Simulation summary

[r2SCAN meta-GGA] YCdTl (space group P-62m, No. 189), nonmagnetic calculation: density = 8.90 g/cm³, cohesive energy = 2.85 eV/atom, states at Fermi level = 0.12 per eV per atom
[r²SCAN+rVV10] ZrTeS (space group P3m1): density = 5.15 g/cm³, energy above competing phases = 7 meV/atom, cohesive energy = 5.27 eV/atom
[rev-vdW-DF2] AsTe2 (space group C2, No. 5): density = 6.11 g/cm³, energy above competing phases = 49 meV/atom, states at Fermi level = 0.30 per eV per atom
[r2SCAN meta-GGA] C15 ZrCo2 (space group Fd-3m, No. 227): density = 8.29 g/cm³, energy above competing phases = 35 meV/atom, cohesive energy = 5.24 eV/atom, states at Fermi level = 0.62 per eV per atom [measured: density = 8.46 g/cm³]
[r2SCAN meta-GGA] HfSnO4 (space group I41/amd): density = 7.70 g/cm³, energy above competing phases = 280 meV/atom, cohesive energy = 6.05 eV/atom
[r2SCAN meta-GGA] SrSn3O4 (space group P-62c, No. 190): density = 5.80 g/cm³, energy above competing phases = 72 meV/atom, cohesive energy = 4.70 eV/atom
[r2SCAN meta-GGA] Ba2Zn5Ge3 (space group Ibam, No. 72): density = 6.32 g/cm³, energy above competing phases = 16 meV/atom, cohesive energy = 2.72 eV/atom, states at Fermi level = 0.30 per eV per atom
[r2SCAN meta-GGA] Sr3Mo2O9 (space group R-3c, No. 167): density = 5.38 g/cm³, energy above competing phases = 69 meV/atom, cohesive energy = 5.75 eV/atom
[r2SCAN meta-GGA] V4W3Al (space group Pmmm, No. 47): density = 11.29 g/cm³, energy above competing phases = 51 meV/atom, cohesive energy = 5.91 eV/atom, states at Fermi level = 0.62 per eV per atom
[r²SCAN+rVV10] CsIn3Pb (space group Cmcm, No. 63): density = 6.83 g/cm³, energy above competing phases = 14 meV/atom, cohesive energy = 2.58 eV/atom, states at Fermi level = 0.37 per eV per atom
[r2SCAN meta-GGA] DyPt4In4 (space group P6_3/mmc, No. 194): density = 12.87 g/cm³, energy above competing phases = -4 meV/atom, states at Fermi level = 0.37 per eV per atom
[r2SCAN meta-GGA] Hf3MnCo8 (space group R3m, No. 160): density = 11.10 g/cm³, energy above competing phases = 12 meV/atom, cohesive energy = 5.28 eV/atom, states at Fermi level = 0.87 per eV per atom
[r²SCAN+rVV10] Gd3InO6 (space group Ia-3): density = 7.57 g/cm³, energy above competing phases = 44 meV/atom, cohesive energy = 6.53 eV/atom
[r²SCAN+rVV10] Cu3SbSe4 (space group I-42m, No. 121): density = 5.85 g/cm³, energy above competing phases = 2 meV/atom, cohesive energy = 3.47 eV/atom, states at Fermi level = 0.23 per eV per atom [measured: density = 6 g/cm³ (298 K, pycnometric)]
[DFT (PBEsol)] ZnIn5S8 (space group F-43m, No. 216): density = 4.76 g/cm³, energy above competing phases = 29 meV/atom, states at Fermi level = 0.20 per eV per atom
[r2SCAN meta-GGA] RhCuB (space group Fdd2): density = 8.66 g/cm³, energy above competing phases = 55 meV/atom, cohesive energy = 5.41 eV/atom, states at Fermi level = 0.228 per eV per atom